formula	symmetry	method	result	lab value
hexagonal GaFe3Si2	P6/mmm, No. 191	PBEsol+DMFT at 600 K with a fixed double counting, paramagnetic	gap in the paramagnetic DMFT spectral function 0.0 eV; DMFT mass renormalization 2.78; DMFT Sommerfeld coefficient per mole of formula units 100.5 mJ/(mol K²); maximum instantaneous local moment along a single axis (DMFT) 1.93 Bohr magnetons; maximum single-axis long-lived local moment of the paramagnetic phase from DMFT 1.07 Bohr magnetons	-
half-Heusler NiMnSb	-	r2SCAN+DMFT at 600 K with a fixed double counting, paramagnetic	gap in the paramagnetic DMFT spectral function 0.0 eV; maximum instantaneous local moment along a single axis (DMFT) 3.85 Bohr magnetons; maximum single-axis long-lived local moment of the paramagnetic phase from DMFT 3.72 Bohr magnetons	band gap 0 eV (C1_b half-Heusler, metallic, no gap)